compound, space group, case, theory, remark, result
orthorhombic TiIr(010) slab, No. 63, 12.2 Å thick layer, r2SCAN+SOC, doubtful: it includes the strain energy of another functional's geometry, surface energy 2.5 J m-2
Mg3BN3, P63/m, -, hybrid DFT (HSE06), -, a-axis lattice constant 6.019 Å; c-axis lattice parameter 4.471 Å
Zr4PdAu, P4/mmm, -, PET-MAD-S 1.6 (machine-learned potential), -, formation enthalpy -0.5 eV/atom
Fe2Pt2Ni3, I4/mmm, -, BLYP+SOC, -, magnetic moment per atom 1.1 Bohr magnetons per atom
Tl2PtCl6, Fm-3m, "Te substituting for Cl, 1 in 24", DFT (PBEsol), doubtful, calculated largest gap near E_F 0.393 eV
Y4PdAg2Ga, R-3m, "In substituting for Ga, 1 in 4", r2SCAN+rVV10, -, ΔE_sub 0.1 eV
tetragonal NbGa(001) slab, No. 141, 14.8 Å thick layer, DFT (r2SCAN), -, surface energy 2.3 J m-2
cubic HfPd3, No. 221, -, rMS-RPBEl, "doubtful: the average over energy may be far from the value at the Fermi level itself, and can even change the other way", density of states within about 0.4 eV of the Fermi energy 0.418 states/eV per atom
tetragonal ordered Mg0.5Hg0.5S, No. 122, "S-site Cl (ClS), 1 in every 16 substituted", N12, doubtful: it includes the strain energy of another functional's geometry, ΔE_sub 0.1 eV
triclinic P2S7, No. 2, -, TPSSh, -, calculated largest gap near E_F 2.778 eV; calculated energy of the lowest unoccupied state relative to the highest occupied state 2.778 eV
trigonal WCuAl(11-20) slab, No. 151, 8.8 Å thick layer, DFT (PBEsol), -, work function 4.5 eV
In2Ga6P7As, R3m, "Si substituting for Ga (site 5 of 6), 1 in 18", DFT (PBEsol), -, ΔE_sub 1.3 eV
Sc2BiSbO8, Cmmm, "(010) surface, 6.9 Å film", hybrid DFT (HSE06), -, E_vac − E_VBM 8.6 eV
Ti2ZnO, Cmcm, "(001) surface, 4.1 Å film", DFT (LDA), doubtful: it includes the strain energy of another functional's geometry, surface energy 1.7 J m-2
orthorhombic UBC(100) slab, No. 63, 5.4 Å thick layer, DFT (PBEsol), -, work function 3.6 eV
trigonal HfNbCSn, No. 164, -, MACE-MPA-0 (machine-learned potential), -, modulus of rigidity (Hill average) 92.43 GPa; Young's modulus E in the Hill approximation 235.1 GPa; elastic modulus C11 301.5 GPa; elastic modulus C12 124.7 GPa; elastic modulus C13 104.0 GPa; elastic modulus C33 278.2 GPa
monoclinic LaCN2F(110) slab, No. 11, 9.4 Å thick layer, HISS, -, calculated bandgap energy 4.9 eV
tetragonal MgY2Al, No. 123, "Al-site Ga (GaAl), 1 in every 8 substituted", SG4, -, density of states within about 0.4 eV of the Fermi energy 0.732 states/eV per atom
orthorhombic Ni4Al, No. 74, -, DFT (LDA), -, density of states within about 0.2 eV of the Fermi energy 1.107 states/eV per atom; DOS spin polarization near E_F -20.27 %; maximum local spin moment 0.142 μ_B
rhombohedral CsBrF6, No. 166, -, DFT (r2SCAN), -, a-axis lattice constant 5.736 Å; c-axis lattice parameter 15.52 Å; theoretical density 3.682 g/cm^3; avg. NN distance r_NN 2.052 Å; closest atom–atom distance 1.883 Å
tetragonal Ag4Sn(110) slab, No. 87, 4.6 Å thick layer, DFT (r2SCAN), -, avg. NN distance r_NN 2.845 Å; vertical distance between the film's topmost and bottommost nuclei 3.272 Å; closest atom–atom distance 2.842 Å
rhombohedral Ba2Pt2Al(10-10) slab, No. 166, 6.3 Å thick layer, DFT (PBEsol), -, density of states within about 0.2 eV of the Fermi energy 0.665 states/eV per atom
ReGe5N6O3, P1, close pair, DFT (r2SCAN), -, energy change ΔE on forming the pair from isolated defects -1.166 eV
hexagonal La6In2Al, No. 189, -, DFT (LDA), -, density of states within about 0.2 eV of the Fermi energy 1.344 states/eV per atom
Zr6RuTe2, P31m, "I substituting for Te, 1 in 6", hybrid DFT (HSE06), -, density of states within about 0.4 eV of the Fermi energy 0.544 states/eV per atom
orthorhombic Ti5Ir6Zn(001) slab, No. 71, 6.2 Å thick layer, DFT (PBEsol), -, surface energy 2.7 J m-2
L12 PdCu3(311) slab, No. 221, 4.4 Å thick layer, hybrid DFT (HSE06), doubtful, density of states within about 0.2 eV of the Fermi energy 0.190 states/eV per atom
orthorhombic Ba2IrPdIn4, No. 38, -, DFT (PBEsol), -, density of states within about 0.2 eV of the Fermi energy 0.425 states/eV per atom; modulus of rigidity (Hill average) 24.98 GPa; Young's modulus E in the Hill approximation 64.28 GPa; Voigt-Reuss-Hill Poisson ratio ν_VRH 0.287; longitudinal wave speed c_L in a polycrystal 3.145 km/s; transverse wave speed c_T in a polycrystalline solid 1.720 km/s
orthorhombic Ta6AgAu3, No. 38, -, DFT (r2SCAN), -, average volume per atom 18 Å³ per atom
MgAgCu, P4/nmm, -, DFT (PBEsol), -, elastic modulus C33 103.0 GPa; elastic modulus C44 69.05 GPa; Voigt-Reuss-Hill Poisson ratio ν_VRH 0.290; longitudinal wave speed c_L in a polycrystal 4.546 km/s; transverse wave speed c_T in a polycrystalline solid 2.470 km/s; Debye temperature derived from elastic moduli 329.0 K
tetragonal U3Si, -, -, r2SCAN+SOC, -, density of states within about 0.2 eV of the Fermi energy 1.951 states/eV per atom
Sc2Rh5ZnB2, P4/mbm, "Se substituting for B, 1 in 8", hybrid DFT (HSE06), -, density of states within about 0.4 eV of the Fermi energy 0.254 states/eV per atom